Calculated properties

Within r²SCAN+rVV10 and HSE06, botallackite (copper oxychloride) is found to have an electronic permittivity of 3.22, an ionic permittivity of 3.72, a refractive index of 1.79, a birefringence of 0.055, a reflectance below the gap of 0.081 and an electronic polarisability of 9.76 Å³ per formula unit. In the lab, it shows a refractive index of 1.775 (botallackite, at 589 nm, least principal value). In the lab, Cu2(OH)3Cl (atacamite, Pnma) shows a size of the birefringence of 0.047 (single crystal, at 589 nm).

BaSrGaGeN (P2_1/m) was studied in HSE06+SOC, where its undoped conductivity over relaxation time (best conducting, 300 K) equals 0.0064 ×10¹⁸ per Ω m s, its undoped conductivity over relaxation time (best conducting, 600 K) equals 0.61 ×10¹⁸ per Ω m s, its undoped conductivity over relaxation time (best conducting, 900 K) equals 3.5 ×10¹⁸ per Ω m s, its undoped conductivity over relaxation time (second, 300 K) equals 0.0015 ×10¹⁸ per Ω m s, its undoped conductivity over relaxation time (second, 600 K) equals 0.14 ×10¹⁸ per Ω m s and its undoped conductivity over relaxation time (second, 900 K) equals 0.74 ×10¹⁸ per Ω m s.